Simulation summary

Calculations on the (100) surface plane of VMnSb2O8 (Cmmm) (9.7 Å thick layer) with r2SCAN+rVV10 (remark: doubtful: it includes the strain energy of another functional's geometry) yield a specific surface energy of 1.26 J/m².

Calculations on a neutral Ta-on-Ni antisite in Ti2TaNi2Al5 (P4/mbm) (40-atom cell, from the pure elements) with r2SCAN+rVV10 yield an energy of formation of 2.85 eV.

With r2SCAN meta-GGA, we obtain for the (11-20) surface plane of Ti4C3Bi (R-3m) (7.9 Å thick layer) an average distance from each atom to its closest neighbor of 2.166 Å, an extent of the slab's atomic coordinates along the surface normal of 7.474 Å and a closest atom–atom distance of 1.929 Å.

With r2SCAN meta-GGA, we obtain for arsenic substituting for germanium (AsGe) (site 1 of 3) in lanthanum nickel manganese germanide La2Ni3MnGe4 (P-4m2) (substituted fraction x = 1/16) an energy of substitution of -0.43 eV.

With r2SCAN meta-GGA, we obtain for a neutral rhodium monovacancy (VRh) in rubidium lithium rhodium hydride Rb2LiRhH6 (P-3m1) (60-site supercell) a total spin magnetic moment of the cell of 3 Bohr magnetons and a largest on-site spin moment of 0.342 Bohr magnetons.

With MACE-MPA-0 (machine-learned potential), we obtain for a neutral sulfur-on-selenium antisite defect (SSe) in SnPb3S3Se (R3m) (supercell size: 32 atoms, reference: pure elements) an energy of formation of 0.05 eV.

Calculations on Mg2Ag3In intermetallic (P-3m1) with DFT (PBEsol) yield a formation enthalpy of -0.21 eV/atom.

With r2SCAN+SOC, we obtain for the calcium palladium arsenide Ca3Pd2As4 (C2/m) a mean density of states in a window of roughly ±0.2 eV centred on E_F of 0.319 states/eV per atom.